Simulation summary

As<sub>4</sub>Ca<sub>5</sub>P<sub>4</sub> (C2/m, No. 12), Sn substitutional on As, substitution level 1/8; r²SCAN; unit-cell parameter a 7.051 Å; cell length b 12.26 Å; cell length c 7.734 Å; average nearest-neighbor distance at the doped site 2.512 Å; volume change per atom 2.195 %